Formula; Symmetry; System; Functional; Remark; Result
Al2Ga; C2/m; -; PBEsol; -; minimum distance between any two atoms 2.823 Å
scandium(III) telluride; R-3m; freestanding sheet, 1L nanosheet; LDA; doubtful: it includes the strain energy of another functional's geometry; ΔE_f -1.17 eV per atom
BrClCu2Te4; -; freestanding sheet; PBE; doubtful; lattice constant a 5.262 Å
AgAu; R-3m; (11-20)-oriented surface, d_slab = 7.2 Å; PBEsol; -; "mean nearest-neighbour distance 2.801 Å; film thickness measured between the outermost atomic centers 5.693 Å; minimum distance between any two atoms 2.778 Å"
Ga2InN3; Cmc2_1; (100)-oriented surface, d_slab = 5.0 Å; PBEsol; -; specific surface energy 1.80 J/m²
As3BiNi4; Imm2; (100)-oriented surface, d_slab = 5.5 Å; r2SCAN; -; theoretical E_gap 0.00 eV
HfNb3O8; Immm; -; PBEsol; -; N(E) within ~0.4 eV of E_F 0.305 states/eV per atom
lutetium nitride; -; (001)-oriented slab, ≈10 Å thick, Lu → Sc substitution at the outermost Lu sites; PBEsol; -; conduction band minimum below the vacuum level 3.52 eV
Al3AsP2; Imm2; -; PET-OMat-S (machine-learned potential); -; bulk modulus B_0 77 GPa
C6Ge5Si; P31m; (10-10)-oriented surface, d_slab = 9.5 Å; PBEsol; -; specific surface energy 1.03 J/m²
CGe5Si3Sn3; P3m1; Al on the Ge site (site 5 of 5), 20% Al doping; rev-vdW-DF2; doubtful; average distance from the dopant site to its 4 nearest neighbors 2.537 Å
Co2Mn; P-3m1; (0001)-oriented surface, d_slab = 5.9 Å; LDA; doubtful; specific surface energy 2.71 J/m²
BaHfO6SrTi; Pmm2; -; MACE-MPA-0 (machine-learned potential); -; bulk modulus B_0 137 GPa
cubic rubidium sulfide; -; neutral Rb vacancy defect, supercell size: 24 atoms; r2SCAN; -; "total spin magnetic moment of the cell 0.999 Bohr magnetons; maximum local spin moment 0.096 Bohr magnetons"
Mg2ZnO3; P2/m; neutral O vacancy (site 3 of 4), 24-atom cell; HSE06@PBE; -; "theoretical maximum gap around the Fermi energy 2.459 eV; theoretical energy separation between the highest filled and lowest empty states 2.459 eV"
rhombohedral potassium niobate; R3m; Zr on the Nb site, 1-in-7 replacement; MACE-MPA-0 (machine-learned potential); -; substitution energy E_sub -0.45 eV